- CdZnO<sub>2</sub> (P3m1, #156), +0.5% biaxial strain in the (0001) plane: r2SCAN meta-GGA (remark: doubtful: it includes the strain energy of another functional's geometry) energy relative to the unstrained cell 2.697 meV/atom
- ScGaN<sub>2</sub> (P4/mmm, #123), +4.5% biaxial strain in the (001) plane: PET-OMat-S (machine-learned potential) energy relative to the unstrained cell 40.34 meV/atom, mean in-plane stress, positive in tension 12.02 GPa
- HfZr<sub>3</sub>C<sub>4</sub> (P4/mmm, #123), -1% biaxial strain in the (001) plane: PET-MAD-S 1.6 (machine-learned potential) energy relative to the unstrained cell 4.276 meV/atom, mean in-plane stress, positive in tension -5.378 GPa
- rock-salt SrO (Fm-3m), -1% uniaxial strain along [001]: rigid-ion Morse (force field) energy relative to the unstrained cell 0.909 meV/atom, uniaxial stress, positive in tension -1.745 GPa
- Co<sub>4</sub>Ni<sub>3</sub>Cu (Pmmm, #47), +1.5% uniaxial strain along [010]: EAM (force field) energy relative to the unstrained cell 0.853 meV/atom, uniaxial stress, positive in tension 1.676 GPa
- VNbSe<sub>4</sub> (Cmmm, #65), -2% biaxial strain in the (001) plane: CHGNet 0.3.0 (machine-learned potential) energy relative to the unstrained cell 5.472 meV/atom, mean in-plane stress, positive in tension -1.643 GPa
- RhTe<sub>2</sub> (Pnnm, #58), +1% uniaxial strain along [010]: PET-OMat-S (machine-learned potential) energy relative to the unstrained cell 0.750 meV/atom, uniaxial stress, positive in tension 1.026 GPa
- Cd<sub>5</sub>HgSe<sub>6</sub> (Cm, #8), +2.4% uniaxial strain along [100]: Stillinger-Weber (force field) energy relative to the unstrained cell 3.639 meV/atom, uniaxial stress, positive in tension 1.725 GPa
- In3GaSe3S (P3m1), -1% biaxial strain in the (0001) plane: PBE+D3(BJ) energy relative to the unstrained cell 1.676 meV/atom, mean in-plane stress, positive in tension -0.899 GPa
- CaSn<sub>3</sub>Se<sub>2</sub>S<sub>2</sub> (P4/mmm, #123), +1% biaxial strain in the (001) plane: PET-OMAD-S (machine-learned potential) energy relative to the unstrained cell 2.049 meV/atom, mean in-plane stress, positive in tension 1.290 GPa
- Cu<sub>3</sub>Zn<sub>2</sub>Al<sub>5</sub> (Cm, #8), +2.4% uniaxial strain along [001]: PET-OMAD-S (machine-learned potential) energy relative to the unstrained cell 1.758 meV/atom, uniaxial stress, positive in tension 1.559 GPa
- TiWRuAl<sub>2</sub> (I4mm, #107), -1% uniaxial strain along [100]: r2SCAN meta-GGA (remark: doubtful) energy relative to the unstrained cell 0.226 meV/atom
- beta-MnO2 (P42/mnm), +2% uniaxial strain along [001]: MACE-MPA-0 (machine-learned potential) energy relative to the unstrained cell 3.344 meV/atom, uniaxial stress, positive in tension 5.444 GPa
- Cs<sub>2</sub>CuF<sub>6</sub> (Fm-3m, #225), -2% uniaxial strain along [111]: MACE-MPA-0 (machine-learned potential) energy relative to the unstrained cell 0.559 meV/atom, uniaxial stress, positive in tension -0.380 GPa
- α-Si<sub>3</sub>N<sub>4</sub>, +0.8% uniaxial strain along [11-20]: PET-MAD-S 1.6 (machine-learned potential) energy relative to the unstrained cell 0.719 meV/atom, uniaxial stress, positive in tension 2.742 GPa
- NbMoN<sub>2</sub> (P-3m1, #164), +1.2% biaxial strain in the (10-10) plane: PET-MAD-S 1.6 (machine-learned potential) energy relative to the unstrained cell 5.363 meV/atom, mean in-plane stress, positive in tension 7.035 GPa
- VSe (Cmcm, #63), +3% biaxial strain in the (001) plane, other dimensions held: MACE-MPA-0 (machine-learned potential) (remark: doubtful: it relaxed to a cell whose proportions differ from the given one's by over 8%) energy relative to the unstrained cell 15.14 meV/atom, mean in-plane stress, positive in tension 4.281 GPa
- V<sub>3</sub>BiSb (R-3m, #166), -0.5% biaxial strain in the (0001) plane: PET-OMat-S (machine-learned potential) energy relative to the unstrained cell 0.426 meV/atom, mean in-plane stress, positive in tension -0.760 GPa
- Ga2Al2P3As (Amm2), +3.6% shear strain between [001] and [010]: GFN1-xTB (tight binding) energy relative to the unstrained cell 3.899 meV/atom, shear stress 1.640 GPa
- alpha-GeTe (R3m, #160), +1% uniaxial strain along [11-20]: SCAN energy relative to the unstrained cell 0.720 meV/atom, uniaxial stress, positive in tension 0.769 GPa
- SiGe<sub>5</sub>N<sub>8</sub> (Pm, #6), -0.75% biaxial strain in the (010) plane: r2SCAN meta-GGA energy relative to the unstrained cell 2.031 meV/atom, mean in-plane stress, positive in tension -3.351 GPa
- CdInAlO<sub>4</sub> (R3m, #160), +1.5% biaxial strain in the (0001) plane: LAK energy relative to the unstrained cell 3.641 meV/atom, mean in-plane stress, positive in tension 3.308 GPa
- CdF<sub>2</sub>, two-dimensional (2D) nanosheet, +3.2% uniaxial strain along a shortest lattice vector: RPBE energy relative to the unstrained cell 4.412 meV/atom, uniaxial stress, positive in tension 1.145 N/m
- PtNiSi<sub>2</sub> (P2<sub>1</sub>, #4), +3% biaxial strain in the (001) plane, other dimensions held: DFT (PBEsol) (remark: doubtful) energy relative to the unstrained cell 29.13 meV/atom
- TiSiO<sub>4</sub> (P6<sub>3</sub>mc, #186), +1% biaxial strain in the (0001) plane: DFT (PBEsol) energy relative to the unstrained cell 1.743 meV/atom, mean in-plane stress, positive in tension 1.477 GPa
- Ti<sub>3</sub>Co<sub>2</sub>Ni<sub>2</sub>Si<sub>5</sub> (Pmm2, #25), +3% biaxial strain in the (001) plane: MACE-MPA-0 (machine-learned potential) energy relative to the unstrained cell 14.40 meV/atom, mean in-plane stress, positive in tension 5.551 GPa
- MnZn<sub>3</sub> (P4/mmm, #123), +1.6% biaxial strain in the (001) plane: PET-OMat-S (machine-learned potential) (remark: doubtful) energy relative to the unstrained cell 3.229 meV/atom, mean in-plane stress, positive in tension 2.201 GPa
- 3C-SiC, +2% biaxial strain in the (111) plane, other dimensions held: r2SCAN meta-GGA energy relative to the unstrained cell 14.72 meV/atom, mean in-plane stress, positive in tension 11.47 GPa
- Co<sub>4</sub>GeSi<sub>3</sub> (P2<sub>1</sub>, #4), +1.5% uniaxial strain along [001], other dimensions held: DFT (PBEsol) energy relative to the unstrained cell 2.664 meV/atom, uniaxial stress, positive in tension 5.386 GPa
- ScAuGe (P6<sub>3</sub>mc, #186), +3% biaxial strain in the (11-20) plane: PET-OMAD-S (machine-learned potential) energy relative to the unstrained cell 13.47 meV/atom, mean in-plane stress, positive in tension 3.757 GPa
- LiBO2 (I-42d), -1% uniaxial strain along [001]: DFT (PBEsol) energy relative to the unstrained cell 0.355 meV/atom, uniaxial stress, positive in tension -1.337 GPa
- VCoSi (F-43m, #216), +1% biaxial strain in the (001) plane: r2SCAN meta-GGA energy relative to the unstrained cell 3.101 meV/atom, mean in-plane stress, positive in tension 3.774 GPa